Computed values

- CsGe2Br5 in P1: HSEsol calculated energy band gap 2.3 eV